Computed values

## Ca3Sc [P312], spin-unpolarized
DFT (r2SCAN) results
volume: 38.2 Å³/atom

## NaLaReTcO6 [R3]
DFT (r2SCAN) results
volume: 12.0 Å³/atom

## BaAl2O3(TeO3) [P-1]
DFT (r2SCAN) results
volume: 13.7 Å³/atom

## Mg2SbN3 [Ccc2], spin-unpolarized
DFT (r2SCAN) results
volume: 16.7 Å³/atom

## Zr2Sn4Ta2O13 [P1]
DFT (r2SCAN) results
volume: 14.8 Å³/atom

## Cs4NaPbNS3 [Cmcm]
DFT (r2SCAN) results
volume: 34.3 Å³/atom

## SrMo6Se6 [P-1]
r2SCAN+rVV10 results
volume: 22.5 Å³/atom

## K2V3O8 [P4bm]
hybrid DFT (HSE06) results
volume: 16.4 Å³/atom

## LaVF7 [P-1]
r2SCAN+U+rVV10 results
volume: 13.2 Å³/atom

## Ni5Pd10B2 [I4/m]
DFT (r2SCAN) results
volume: 13.1 Å³/atom

## Cs5KAsI3 [P3m1]
DFT (r2SCAN) results
volume: 62.5 Å³/atom

## NbSeF2 [Immm]
r2SCAN+rVV10 results
volume: 18.6 Å³/atom